Simulation summary

Q: What does r²SCAN give for the (001) surface of Sc2MoO6 (P42/mnm) (18.5 Å film)?
A: The calculated energy gap is 2.1 eV.

Task: estimate the r²SCAN result for a (010)-oriented film of Pb₃Sn₂Se₅ (lead tin selenide) (t_film ≈ 9 Å, surface ∥ parent {100}_cubic, outermost Sn → Ge).
Answer: calculated energy gap 0.6 eV